DFT results

IGZO (P2/m, #10), nearest-neighbor Al_{Ga}–V_{O} pair, Ga and Zn ordered in rows, charge +2, C1 symmetry, local vibrational mode: the highest of 4, mainly a stretch of O-Al; r2SCAN (remark: its lab check passed, but had no case like this; the structure may be metastable in r2SCAN); harmonic vibrational wavenumber: 816 1/cm; ¹⁸O-labelled mode wavenumber in the harmonic approximation (label replacing one ¹⁶O at 1.73 Å from the Al of the defect): 792 1/cm
dissociative attachment process e + SeI3 → I⁻ + SeI2 in the gas phase; PBE0-D3(BJ)//ωB97X-D3(BJ) (remark: not checked against measurements); thermodynamic threshold (T = 0 K): -2.38 eV
Chevrel-phase Mo6Se8Y, r2SCAN structure; r2SCAN + Boltzmann transport with a constant relaxation time (remark: this method missed its lab check on Hall coefficients for a constant mean free path; the mean Hall coefficient's sign depends on the scattering that is assumed; so anisotropic that a polycrystal's value can lie far from the mean); ordinary Hall coefficient R0 at 295 K in a weak field parallel to a (negative for electron-like carriers): 13.2 ×10⁻¹⁰ m³/C; low-field ordinary Hall coefficient RH at 295 K for B ∥ c: -13.2 ×10⁻¹⁰ m³/C; direction-averaged initial slope dρ_H/dB of the ordinary Hall resistivity at 295 K (negative if electron-like): 4.40 ×10⁻¹⁰ m³/C
dehydrated a-SiO2 surface carrying free OH groups (1.4 per nm²) alongside strained, exposed Si atoms, surface Si atom (bonded to 4 O, and to N of the adsorbate; 1.5 Å below the adsorbate-free surface's top heavy atom) beside intact adsorbed HNMe2, coverage 0.69 per nm²; r2SCAN on r2SCAN+rVV10 geometries (remark: one small patch, and a learned potential made the glass; the surface is metastable, as it has a lower form); ground-state partial charge on Si from Bader analysis: 3.21 e; Bader charge on Si in the core-hole state, including the charge of the hole: 3.27 e
the (30-32)[1-210] symmetric tilt grain boundary in hcp Re; r2SCAN + Landauer transport (remark: this method missed its lab check; may not be converged); resistance-area product: 1.12 fΩ m²; average probability of electron reflection: 56.6 %; Landauer conductance per unit area: 0.5065 ×10¹⁵ S/m²
layered hexagonal Al0.67Sc0.33N doped with 16.7 cat% B, held flat, clamped to the wurtzite phase's (0001) plane at 0% biaxial strain, one quasi-random Al24Sc16B8N48 cell; r2SCAN+rVV10; ECN(Al): 3.5; mean bond distance of Al to its bonded neighbours: 1.870 Å; ECN(Sc): 4.2; mean bond distance of Sc to its bonded neighbours: 2.073 Å; ECN(B): 2.6; mean bond distance of B to its bonded neighbours: 1.446 Å
an O vacancy near the interface of amorphous Al2O3 on bixbyite In2O3(001), 0.0 Å into the bixbyite In2O3 from interface 1, at a site bonded to 1 Al + 2 In; HISS (remark: one site in one model; a metastable level in HSE06; not converged with the cell's size; the same calculation in HSE06 missed its lab check); +2/+1 ionization level above the VBM of bixbyite In2O3: 3.29 eV; +1/0 ionization level above the VBM of bixbyite In2O3: 2.54 eV
anation of [Ga(H2O)6]³⁺ by H2PO4⁻ in aqueous medium to yield [Ga(H2PO4)(H2O)5]²⁺ and H2O, ligand, in any protonation state: phosphate; DLPNO-CCSD(T)/CBS//B3LYP-D4 plus ωB97M-V/SMD solvation with no outer waters (remark: the same calculation in ωB97M-V/SMD missed its lab check; the method's mean absolute error on like measurements is 9.5 log units); log10 K_assoc at T = 25 °C: 11.9
RuAl(110) with a terrace Br coverage of 1.0 nm⁻², etch step *Al + *Br → AlBr(g) (the Al is an adatom, and takes Br from the terrace), 1.00 nm² cell; transition-state theory on rev-vdW-DF2//r2SCAN+rVV10 (remark: not checked against measurements; its electronic state is in doubt; r2SCAN+rVV10's magnetism here may be an artefact; the products lie above the transition state); base-10 logarithm of the rate constant over the barrier, in s⁻¹, at 25 °C: 3.9; base-10 logarithm of the rate constant over the barrier, in s⁻¹, at 250 °C: 7.7; base-10 logarithm of the rate constant over the barrier, in s⁻¹, at 600 °C: 9.6
E-phase NiSiTi, r2SCAN structure, axes b < a < c; LAK; vF (Fermi-surface average): 2.44 ×10⁵ m/s
hydrogenated amorphous silicon carbonitride (a-SiCN:H, 21 at.% H, Si46N32C26H28 cell), reaction Si-N + HF → Si-F + H-N of one molecule with one Si-N bond, at the bond with the lowest transition state found; rev-vdW-DF2 on r2SCAN+rVV10 geometries (remark: barely checked against measurements; the glass is a bond-switching model; this glass's gap and easiest reactions may be those of defects; probably about 0.2 eV too low, to judge by coupled cluster on molecules); Ea (from the molecule's lowest state next to the bond): 0.23 eV
titanium nitride (Fm-3m, #225), in shear on (110) along [1-10], other stresses relaxed; r2SCAN (remark: past the first instability in r2SCAN); lowest phonon frequency at 14% shear strain (small-supercell wavevectors, translational modes excluded, negative if imaginary): -2.08 THz; lowest phonon frequency at 17.5% shear strain (small-supercell wavevectors, translational modes excluded, negative if imaginary): -6.67 THz
the reaction CH3C(C)(CH3)NH2* → CH3C(C)CH3* + NH2* on Ir(111); harmonic transition-state theory on rev-vdW-DF2 (remark: this method missed its lab check on barriers); log10 of the forward rate constant in s⁻¹ at 200 °C: 5.4; log10 of the forward rate constant in s⁻¹ at 300 °C: 7.0; log10 of the forward rate constant in s⁻¹ at 400 °C: 8.2; log10 of the reverse reaction rate per site in s⁻¹ at unit coverages and 300 °C: 4.1
Al2O3 on SiO2 (both amorphous), Al atom (bonded to 1 H at 1.68 Å and 4 O at 1.79 to 1.96 Å; bonded to the added H; 1.6 Å into the amorphous Al2O3 from the interface) at interstitial H (charge -1; 2.2 Å into the amorphous Al2O3 from the interface) in a stack; PBEsol ΔSCF on HSE06 geometries (remark: atoms' shifts narrowly missed their lab check; one small model of the interface; includes a wider rearrangement of the stack; the frozen core made Al's shifts 12% off in test molecules); ΔEB(Al 2p) referenced to the average line position inside the a-Al2O3 layer without the defect: -0.20 eV; initial-state part of ΔEB(Al 2p) w.r.t. the mean EB of interior sites in amorphous Al2O3 with the defect absent: -0.03 eV; screening contribution to the Al 2p binding-energy shift with respect to the average inside the a-Al2O3 without the defect: -0.17 eV
HCl-adsorbed a-Al2O3 (14.4 HCl/nm², initially bare surface), reaction HCl(g) → HCl(surface, split or whole), 1.11 nm² cell; r2SCAN+rVV10 (remark: not checked against measurements; a rebuilt layer, which a real surface needn't reach; one patch of a glass that a learned potential made); coverage-averaged reaction energy, 0 → this coverage: -0.85 eV; mean energy change of the reaction on going from 9.9 nm⁻² to this coverage: -0.24 eV
β-Si3N4(0001) with 6.0 NH2 and 6.0 NH per nm², reaction N-Hf(NMe2)3* + N2H4 → N-Hf(NMe2)2(NHNH2)* + HNMe2 (co-reactant's ligand exchange; following N-H* + Hf(NMe2)4 → N-Hf(NMe2)3* + HNMe2; the grafted Hf is bonded to one NH and one NH2 of the surface), 1.50 nm² cell; r2SCAN+rVV10; product-state bond length of the newly formed Hf–N bond: 2.14 Å